Li2RhAl (F-43m) by r²SCAN → line resistivity at 8 nm linewidth and 300 K (square cross-section, r2SCAN) 21.1 μΩ·cm
D022 titanium trialuminide by r²SCAN → spin polarization of the current (negative for minority spin) 0.0 %, ħω_p (minimum over directions) 4.14 eV, largest principal value of the plasma frequency tensor 4.54 eV, electron mean free path–resistivity product λρ_0 14.4 10⁻¹⁶ Ω m², bulk resistivity × electron MFP along the best axis 14.1 10⁻¹⁶ Ω m², worst-axis ρλ product 14.9 10⁻¹⁶ Ω m²
SnNb6Sb(201) slab (#200) by r²SCAN → surface formation energy 2.08 J m⁻²
YBeBO4 (I-4) by r²SCAN → ΔH_f -3.14 eV/atom
ScMg3O3N (#129) by HSE06 → computed E_gap 1.49 eV
GaTlAs2 (#31) by r2SCAN+rVV10 → mass density 6.76 g/cm³, signed distance to the hull of all other phases (positive above) 69 meV per atom, cohesive energy of the solid 3.03 eV/atom, density of states at the Fermi energy 0.00 per eV per atom
CsTaB2O6 (#166) by r²SCAN (remark: without LO-TO splitting) → highest optical phonon frequency at Γ 1232 cm^-1
TaRbAs2 (#122) by r²SCAN → mass density 4.85 g/cm³, signed distance to the hull of all other phases (positive above) 261 meV per atom, cohesive energy of the solid 3.95 eV/atom
Ca2TiSiO6 (P21/c) by HSE06 → computed min. direct gap 4.44 eV
Ag2Mg4Li2Si3 (#71) by r²SCAN → ΔH_f -0.14 eV/atom
AlNiTh (#189) by GGA-PBEsol → electrical resistivity of a square nanowire 8 nm wide at 300 K 42.3 μΩ·cm
Os2NdB2 (#70) by r²SCAN → mean atomic volume 15.1 Å^3/atom